| compound | space group | case | method | remark | result |
|---|---|---|---|---|---|
| Ti2N | P4_2/mnm, tetragonal | vacancy-assisted Co migration, on Ti's site, paired with a vacancy of Ti | optB86b-vdW on r2SCAN geometries | - | magnetic moment of Co at the transition state 0.0 μ_B |
| Al_3/θ-TaN(0001)-Ta (clean surface, Ta-terminated) | - | lowest form found, unreacted with the surface | r2SCAN+rVV10 | this method missed its lab check; the program warned about an electronic state; the slab's magnetism may be an artefact | cluster binding energy per atom vs. separated adatoms on the surface (positive = bound) 0.31 eV; reaction energy for cluster(N) → cluster(N−1) + isolated adatom, all adsorbed 0.80 eV; E_f/atom, referenced to the bulk metal -0.75 eV; Eb = (E_slab + n E_atom − E_cluster/slab)/n 4.49 eV |
| model native oxide of Cu: Cu2O(100), bridging OH coverage 5.6 per nm² | - | reaction O-H* + Ru(EtCp)2 → O-Ru(EtCp)* + EtCpH (Ru(EtCp)2 = bis(ethylcyclopentadienyl)ruthenium), 1.43 nm² cell, gas at 10 Pa | transition-state theory on rev-vdW-DF2//r2SCAN+rVV10 | this method missed its lab check on sticking probabilities; with estimated vibrations | log10 of the net turnover frequency in s⁻¹ at 150 °C, neglecting competing reactions -16.7; log10 of the net turnover frequency in s⁻¹ at 250 °C, neglecting competing reactions -13.3; log10 of the net turnover frequency in s⁻¹ at 350 °C, neglecting competing reactions -11.1; log10 of the net turnover frequency in s⁻¹ at 450 °C, neglecting competing reactions -9.5 |
| Ge-H bond cleavage in Ge(GeH3)2(SiH3)-H (SiGe cluster model) by aqueous OH⁻ | - | 3 further explicit waters, etchant at 1 mol/L, direct path with no adduct | ωB97M-V/C-PCM//B3LYP-D4 | this method missed its lab check; ωB97M-V's barriers for Ge and SiGe are far above those from measured etch rates | Δ‡G at 25 °C (greatest increase from the reactants or any preceding local minimum) 125.6 kJ/mol; log10 of the Eyring rate constant per bond (s⁻¹) at 25 °C and 1 M etchant -9.2 |
| SiC | P6_3mc, hexagonal | 4H polytype, in uniaxial strain normal to (11-20), lateral lattice held | RPBE | - | tensile Cauchy stress σ at a strain of 18% 48.8 GPa; tensile Cauchy stress σ at a strain of 21% 51.2 GPa; tensile Cauchy stress σ at a strain of 24% 52.4 GPa; tensile Cauchy stress σ at a strain of 27% 52.7 GPa; tensile Cauchy stress σ at a strain of 30% 52.1 GPa; tensile Cauchy stress σ at a strain of 33% 50.9 GPa |
| Au3Cd | Pm-3m, cubic | r2SCAN structure | r2SCAN+SOC + Boltzmann transport with a constant mean free path | the same calculation in r2SCAN missed its lab check | ordinary Hall coefficient for ωcτ ≪ 1 at 295 K (RH < 0 for electrons) -0.565 ×10⁻¹⁰ m³/C |
| second intermediate state on the reaction path for Si–O bond rupture by NH3 in water-solvated Si(OSiH3)2F-OSiH3 (cluster model for SiO2) | - | 3 further explicit waters, etchant at 1 mol/L, associative path; at this point: adduct | B3LYP-D4/C-PCM | - | length of the Si–O bond to the leaving group 1.740 Å; new-bond length d(Si–N) 1.960 Å; angle of the new bond relative to the bond to the leaving group 174 deg |
| Al- and Ta-codoped o-ZrO2 (Pca2₁), Al at 3.12% and Ta at 3.12% of the cation sublattice | - | stress-free, one quasi-random Zr30AlTaO64 cell, single domain, axis 1 the long one and 3 along the polarization as counted from fluorite | DFT-r2SCAN | not checked against measurements | elastic modulus C44 82 GPa; elastic modulus C55 76 GPa; elastic modulus C66 113 GPa |